Compound & Case & Method & Remark & Result \\
\hline
one N atom replacing one O atom in amorphous In-Ga oxide (In:Ga atomic ratio 1:1) & O site originally coordinated by three In atoms at 2.05, 2.06 and 2.09 Å & DFT (r2SCAN) & a learned potential made the glass; not checked against measurements, and a related check on crystals missed; one site in one model & (+1/-1) charge transition level above the VBM 1.26 eV \\
gas-phase dissociation GeMeI → GeMe + I & - & r2SCAN-D4//ωB97X-D3(BJ) & not checked against measurements & bond dissociation energy (BDE) at 0 K 2.94 eV \\
an isolated pair of neutral Se and Hg atoms & lowest electronic state found, relative to the separate atoms & scalar-relativistic PBE0 & not checked against measurements & pair interaction energy at an interatomic distance of 2.4 Å -0.292 eV \\
reaction Zn(N(CH3)2)(C2H5)* → Zn(N(CH3)2)* + C2H5* on Mo(110) & - & r2SCAN+rVV10//rev-vdW-DF2 & this method puts whole depositions too far uphill & reaction energy with each species adsorbed separately -0.78 eV \\